First-principles data

rev-vdW-DF2//r2SCAN+rVV10 gives the ligand transfer F* + B(CH3)3 → CH3* + BF(CH3)2, which hands CH3 to a top Al atom (originally bonded to 4 F and 2 O) on amorphous form of AlOF (lateral cell area of 1.39 nm²) (remark: r2SCAN+rVV10 missed its lab check on barriers; includes a rearrangement after desorption; one site of one small amorphous model; the starting site has a lower form) a highest overall barrier between any state and a later state, with the desorption step counted of 1.45 eV.

r2SCAN+rVV10 gives the etch step (*O)3Si(OH) + HF(g) + HF(g) → (*O)2SiF(OH) + *OH + HF(g) (HF breaking the Si-O back bond, with a second HF as the proton's relay) on α-quartz SiO$_{2}$ (10$\bar{1}$0) slab, vicinal silanol coverage 7.6 nm⁻² (periodic slab with a lateral area of 1.31 nm²) (remark: this method missed its lab check on barriers; a better way to the gas may need less) a maximum energy increase from any state to any later state along the reaction path, counting desorption of 2.50 eV.

RPBE//r2SCAN+rVV10 predicts that the ligand transfer F* + TiCl4 → Cl* + TiFCl3, which hands Cl to a top Hf atom (originally bonded to 6 F) on amorphous HfF4 (1.39 nm² cell) (remark: r2SCAN+rVV10 missed its lab check on barriers; a higher saddle may lie on the way; a lower path may exist; a more strongly bound state lies off this path; one site of one small amorphous model) has a highest overall barrier between any state and a later state, with the desorption step counted of 0.54 eV.

RPBE//r2SCAN+rVV10 predicts that the ligand transfer F* + Al(NMe2)3 → NMe2* + AlF(NMe2)2, which hands NMe2 to a top Zn atom (originally bonded to 4 F and 1 O) on fluorinated wz-ZnO(10$\bar{1}$0), 11.9 F nm⁻² (lateral cell area of 1.34 nm²) (remark: r2SCAN+rVV10 missed its lab check on barriers; a lower path may exist; a more strongly bound state lies off this path; its electronic state is in doubt; the surface is metastable, as it has a lower form) has a highest overall barrier between any state and a later state, with the desorption step counted of 1.14 eV.